Computed values

strontium hydride iodide (space group P4/nmm, tetragonal) | r²SCAN and r²SCAN+rVV10 | high-frequency dielectric constant: 4.04 | ionic dielectric constant: 4.06 | index of refraction (n): 2.01 | birefringence magnitude: 0.000 | electronic zero-frequency reflectivity R(0): 0.113 | electronic polarizability α$_e$: 9.33 Å³ per formula unit
Ba2NiTe3O12 (space group R-3m) | HSE06 hybrid DFT | high-frequency dielectric constant: 3.61 | index of refraction (n): 1.90 | birefringence magnitude: 0.011 | electronic zero-frequency reflectivity R(0): 0.096 | electronic polarizability α$_e$: 28.8 Å³ per formula unit
Ag$_5$(BF$_4$)F$_4$ (space group I-4, tetragonal) | HSE06 hybrid DFT | high-frequency dielectric constant: 2.68 | index of refraction (n): 1.64 | birefringence magnitude: 0.013 | electronic zero-frequency reflectivity R(0): 0.058 | electronic polarizability α$_e$: 17.6 Å³ per formula unit
tugtupite (Na$_4$BeAlSi$_4$O$_{12}$Cl) | r2SCAN meta-GGA | high-frequency dielectric constant: 2.25 | ionic dielectric constant: 2.52 | index of refraction (n): 1.50 | birefringence magnitude: 0.004 | electronic zero-frequency reflectivity R(0): 0.040 | electronic polarizability α$_e$: 23.1 Å³ per formula unit; vs lab value: refractive index 1.495 (tugtupite, at 589 nm), size of the birefringence 0.006 (tugtupite, natural mineral)
AgPdRhO4 (space group Imma) | r2SCAN meta-GGA | high-frequency dielectric constant: 15.8 | ionic dielectric constant: 3.74 | index of refraction (n): 3.98 | birefringence magnitude: 0.417 | electronic zero-frequency reflectivity R(0): 0.358 | electronic polarizability α$_e$: 17.1 Å³ per formula unit
calcium hexafluoroplumbate (space group Fm-3m, cubic) | r2SCAN meta-GGA (remark: has imaginary modes) | high-frequency dielectric constant: 1.97 | index of refraction (n): 1.40 | birefringence magnitude: 0.000 | electronic zero-frequency reflectivity R(0): 0.028 | electronic polarizability α$_e$: 9.37 Å³ per formula unit | largest ω$_{LO}$ among the polar modes: 584 cm^-1
Rb2Al2Si3O10 (space group Fdd2) | r2SCAN meta-GGA | high-frequency dielectric constant: 2.31 | ionic dielectric constant: 5.64 | index of refraction (n): 1.52 | birefringence magnitude: 0.016 | electronic zero-frequency reflectivity R(0): 0.043 | electronic polarizability α$_e$: 19.0 Å³ per formula unit
C16H20MnN8O6 (space group P-1) | HSE06 hybrid DFT | high-frequency dielectric constant: 2.85 | index of refraction (n): 1.69 | birefringence magnitude: 0.362 | electronic zero-frequency reflectivity R(0): 0.066 | electronic polarizability α$_e$: 42.3 Å³ per formula unit
SbO(PO$_4$) (space group C2/c, monoclinic) | HSE06 hybrid DFT | high-frequency dielectric constant: 2.94 | index of refraction (n): 1.72 | birefringence magnitude: 0.051 | electronic zero-frequency reflectivity R(0): 0.069 | electronic polarizability α$_e$: 8.18 Å³ per formula unit
GaPTeSe$_3$ (space group P1, triclinic) | r²SCAN and r²SCAN+rVV10 | high-frequency dielectric constant: 7.59 | ionic dielectric constant: 2.89 | index of refraction (n): 2.75 | birefringence magnitude: 0.158 | electronic zero-frequency reflectivity R(0): 0.218 | electronic polarizability α$_e$: 27.2 Å³ per formula unit
SrPdF$_5$ (space group C2/c, monoclinic) | r²SCAN and HSE06 | high-frequency dielectric constant: 2.71 | ionic dielectric constant: 2.84 | index of refraction (n): 1.65 | birefringence magnitude: 0.302 | electronic zero-frequency reflectivity R(0): 0.060 | electronic polarizability α$_e$: 10.3 Å³ per formula unit
orthorhombic Nd$_2$TiO$_5$ | HSE06 hybrid DFT | high-frequency dielectric constant: 3.90 | index of refraction (n): 1.98 | birefringence magnitude: 0.021 | electronic zero-frequency reflectivity R(0): 0.108 | electronic polarizability α$_e$: 13.9 Å³ per formula unit
CaSbO$_3$ (space group R3, rhombohedral) | r2SCAN meta-GGA (remark: has imaginary modes) | high-frequency dielectric constant: 4.31 | index of refraction (n): 2.08 | birefringence magnitude: 0.198 | electronic zero-frequency reflectivity R(0): 0.122 | electronic polarizability α$_e$: 8.73 Å³ per formula unit | largest ω$_{LO}$ among the polar modes: 707 cm^-1
gamma-eucryptite (LiAlSiO$_4$) | HSE06 hybrid DFT | high-frequency dielectric constant: 2.41 | index of refraction (n): 1.55 | birefringence magnitude: 0.009 | electronic zero-frequency reflectivity R(0): 0.047 | electronic polarizability α$_e$: 6.15 Å³ per formula unit; vs lab value: LiAlSiO4 (eucryptite): size of the birefringence 0.014 (at 589 nm); LiAlSiO4 (α-eucryptite): refractive index 1.572 (single crystal, at 589 nm, single value)
TiGe$_2$F$_8$ (space group C2/m, monoclinic) | r²SCAN+U and r²SCAN+U+rVV10 (remark: has imaginary modes) | high-frequency dielectric constant: 3.01 | index of refraction (n): 1.73 | birefringence magnitude: 0.150 | electronic zero-frequency reflectivity R(0): 0.072 | electronic polarizability α$_e$: 15.0 Å³ per formula unit | largest ω$_{LO}$ among the polar modes: 669 cm^-1
potassium hexabromostannate (space group P4/mnc, tetragonal) | HSE06 hybrid DFT | high-frequency dielectric constant: 3.33 | index of refraction (n): 1.83 | birefringence magnitude: 0.027 | electronic zero-frequency reflectivity R(0): 0.085 | electronic polarizability α$_e$: 29.8 Å³ per formula unit